Computed values

Formula  Space group  Theory  Remark  E_f [eV/atom]
trigonal Ta2HfSiC4  P3m1  MACE-MPA-0 (machine-learned potential)  -  -0.07
orthorhombic W5Pb  Cmmm  LDA  doubtful: it includes the strain energy of another functional's geometry  0.54
monoclinic KRbLaYTe2S2  P2/m  r²SCAN  -  -1.91
orthorhombic Ge2Sn5C  Amm2  PBEsol+SOC  doubtful: it includes the strain energy of another functional's geometry  0.41